DFT results

DFT (r2SCAN) run on Sc7Zr11HgB34Bi in P3m1 finished: ρ_calc = 5.87 g/cm³, decomposition energy (negative if stable) = 31 meV/atom, DOS at the Fermi level = 0.22 per eV per atom
DFT (r2SCAN) run on Na2SrMg(PO4)2 in C2/c finished: ρ_calc = 3.57 g/cm³, decomposition energy (negative if stable) = -25 meV/atom, cohesive energy per atom = 5.32 eV/atom
DFT (r2SCAN) run on RbNa2Al4Ti6N13 in P-3m1 finished: ρ_calc = 4.11 g/cm³, decomposition energy (negative if stable) = 58 meV/atom, cohesive energy per atom = 5.59 eV/atom
DFT (r2SCAN) run on Al4Ni3O9 in Cm finished: ρ_calc = 4.75 g/cm³, decomposition energy (negative if stable) = 37 meV/atom, cohesive energy per atom = 5.85 eV/atom
DFT (r2SCAN) run on orthorhombic RuSrO3, no spin finished: ρ_calc = 6.30 g/cm³, cohesive energy per atom = 5.26 eV/atom, DOS at the Fermi level = 0.435 per eV per atom [experimental value: RuSrO3 (orthorhombic, Pnma): density = 6.484 g/cm³]
DFT (r2SCAN) run on Ag3Si8H8I3 in P321 finished: ρ_calc = 3.02 g/cm³, cohesive energy per atom = 3.13 eV/atom
DFT (r2SCAN) run on CuNiTi in I4mm finished: ρ_calc = 7.46 g/cm³, decomposition energy (negative if stable) = -23 meV/atom, cohesive energy per atom = 4.72 eV/atom, DOS at the Fermi level = 0.43 per eV per atom
DFT (r2SCAN) run on Pt7Ni2 in I4/mmm finished: ρ_calc = 19.05 g/cm³, decomposition energy (negative if stable) = 9 meV/atom, cohesive energy per atom = 5.54 eV/atom, DOS at the Fermi level = 0.82 per eV per atom
DFT (r2SCAN) run on CaSiO3 in I4/mcm finished: ρ_calc = 4.24 g/cm³, decomposition energy (negative if stable) = 194 meV/atom, cohesive energy per atom = 6.14 eV/atom [experimental value: CaSiO3 (phase not stated): density = 2.9 g/cm³]
DFT (r2SCAN) run on In2YSbO7 in Cmcm finished: ρ_calc = 6.69 g/cm³, decomposition energy (negative if stable) = 10 meV/atom, cohesive energy per atom = 5.12 eV/atom
DFT (r2SCAN) run on SnMgN2 in P4_12_12 finished: ρ_calc = 4.90 g/cm³, decomposition energy (negative if stable) = 38 meV/atom, cohesive energy per atom = 4.09 eV/atom
DFT (PBEsol) run on Sn3Pt2Mg in I-42d finished: ρ_calc = 9.97 g/cm³, decomposition energy (negative if stable) = -2 meV/atom, DOS at the Fermi level = 0.45 per eV per atom
DFT (r2SCAN) run on ZnRhO3 in R-3 finished: ρ_calc = 6.82 g/cm³, decomposition energy (negative if stable) = 111 meV/atom, cohesive energy per atom = 4.18 eV/atom, DOS at the Fermi level = 0.49 per eV per atom
DFT (r2SCAN) run on Sm4RhSn4 in Pnma finished: ρ_calc = 8.27 g/cm³, decomposition energy (negative if stable) = 92 meV/atom, DOS at the Fermi level = 0.58 per eV per atom
r²SCAN+rVV10 run on BiO4N in Aem2, no spin finished: ρ_calc = 6.08 g/cm³, cohesive energy per atom = 3.89 eV/atom [experimental value: BiO4N (phase not stated): density = 4.93 g/cm³ (298 K)]
r²SCAN+rVV10 run on CdLiTeCl in I2_12_12_1 finished: ρ_calc = 4.31 g/cm³, decomposition energy (negative if stable) = 199 meV/atom, cohesive energy per atom = 2.81 eV/atom
DFT (r2SCAN) run on NbTiBa2O6 in Fm-3m finished: ρ_calc = 6.40 g/cm³, decomposition energy (negative if stable) = -3 meV/atom, cohesive energy per atom = 6.50 eV/atom, DOS at the Fermi level = 0.23 per eV per atom
DFT (r2SCAN) run on In2PtPd in P-3m1 finished: ρ_calc = 10.86 g/cm³, decomposition energy (negative if stable) = 38 meV/atom, cohesive energy per atom = 4.21 eV/atom, DOS at the Fermi level = 0.33 per eV per atom
r²SCAN+U run on Au6MnCo5O12 in C2/m finished: ρ_calc = 10.64 g/cm³, decomposition energy (negative if stable) = 23 meV/atom
DFT (r2SCAN) run on TiBBi in Cmcm finished: ρ_calc = 8.21 g/cm³, decomposition energy (negative if stable) = 132 meV/atom, cohesive energy per atom = 4.89 eV/atom, DOS at the Fermi level = 0.35 per eV per atom
r²SCAN+rVV10 run on Sn2AsTe in R3m finished: ρ_calc = 6.43 g/cm³, decomposition energy (negative if stable) = 60 meV/atom, cohesive energy per atom = 3.25 eV/atom, DOS at the Fermi level = 0.36 per eV per atom
r²SCAN+rVV10 run on BeF2 in P-1 finished: ρ_calc = 1.89 g/cm³, decomposition energy (negative if stable) = 28 meV/atom, cohesive energy per atom = 5.38 eV/atom [experimental value: BeF2 (amorphous): density = 1.986 g/cm³ (298 K); BeF2 (phase not stated): cohesive energy = 5.13 eV per atom (heats of formation)]
DFT (r2SCAN) run on ordered Ga0.5Al1.5O3 in Pc finished: ρ_calc = 4.67 g/cm³, decomposition energy (negative if stable) = 12 meV/atom, cohesive energy per atom = 6.06 eV/atom
rev-vdW-DF2 run on PdGaOsAsTe2 in P21/c finished: ρ_calc = 9.31 g/cm³, decomposition energy (negative if stable) = 65 meV/atom
DFT (r2SCAN) run on Sc3CO2 in Immm finished: ρ_calc = 4.28 g/cm³, decomposition energy (negative if stable) = -47 meV/atom, cohesive energy per atom = 6.79 eV/atom, DOS at the Fermi level = 0.22 per eV per atom
DFT (r2SCAN) run on Re2Mn4Fe8Si4Bi5 in Cmmm finished: ρ_calc = 9.68 g/cm³, decomposition energy (negative if stable) = 303 meV/atom, cohesive energy per atom = 4.03 eV/atom, DOS at the Fermi level = 0.48 per eV per atom
DFT (r2SCAN) run on Mn4Zn3N8 in P3m1 finished: ρ_calc = 5.63 g/cm³, cohesive energy per atom = 3.85 eV/atom, DOS at the Fermi level = 0.169 per eV per atom
r²SCAN+rVV10 run on zinc-blende MnTe finished: ρ_calc = 4.91 g/cm³, decomposition energy (negative if stable) = 29 meV/atom, cohesive energy per atom = 3.52 eV/atom [experimental value: MnTe (P63/mmc): cohesive energy = 585 kJ/mol, or 3.03 eV per atom (heats of formation); MnTe (α, NiAs type, P63/mmc): density = 6.14 g/cm³ (from older lattice constants, X-ray lattice constants)]
DFT (r2SCAN) run on GaCoPt2 in I4/mmm finished: ρ_calc = 15.44 g/cm³, decomposition energy (negative if stable) = 0 meV/atom, cohesive energy per atom = 5.16 eV/atom, DOS at the Fermi level = 0.25 per eV per atom
DFT (r2SCAN) run on ordered PdIn0.5Al0.5 in P6_3/mmc finished: ρ_calc = 8.73 g/cm³, decomposition energy (negative if stable) = 66 meV/atom, cohesive energy per atom = 4.23 eV/atom, DOS at the Fermi level = 0.30 per eV per atom
DFT (r2SCAN) run on Ac2Sn2O7 in Fd-3m finished: ρ_calc = 8.18 g/cm³, decomposition energy (negative if stable) = -105 meV/atom, cohesive energy per atom = 5.80 eV/atom
DFT (r2SCAN) run on CdMg2S3 in I4/mmm finished: ρ_calc = 3.83 g/cm³, decomposition energy (negative if stable) = 51 meV/atom, cohesive energy per atom = 3.55 eV/atom